Cs2CoTi2O6 (space group C2221); r2SCAN; largest spin moment on one atom 2.620 μB